Calculated properties

K on Ta's site in amorphous Ta39Al14N47, mean over sites by RPBE on r2SCAN geometries (remark: not checked against measurements; a learned potential made the glass; other atoms move most in some hops; some hops don't start from their lowest state; sites were chosen for an easy hop of the host's atom) → jump barrier into an adjacent tantalum vacancy 0.51 eV
Sb substituted at the Ta position in non-crystalline Ta50C25N25, mean across local environments, one per site by RPBE on r2SCAN geometries (remark: not checked against measurements; a learned potential made the glass; only 1 site gave a value; sites were chosen for an easy hop of the host's atom) → jump barrier into an adjacent tantalum vacancy 0.61 eV